We ran SevenNet-0+D3(BJ) (machine-learned potential) on O-site Cl (Cl_O) in antiperovskite Sr₃PbO (1 in 7) and found that its substitution energy is 2.21 eV.